a-HfO$_2$, reaction Hf-O + CH3OH → Hf-OCH3 + H-O of one molecule with one Hf-O bond, for a single typical 2.17 Å bond, target Hf 7-fold coordinated by O, leaving O 4-fold by Hf at 101°, 106° and 130° to the bond by r2SCAN on r2SCAN+rVV10 geometries (remark: barely checked against measurements; a learned potential made the glass; other bonds change too; probably about 0.2 eV too low, to judge by coupled cluster on molecules; the search is unsure in glasses with a metal; the attacked bond doesn't fully break; a higher saddle may lie on the way) => activation barrier ΔE‡ referenced to the molecule's most stable precursor state at the bond 1.04 eV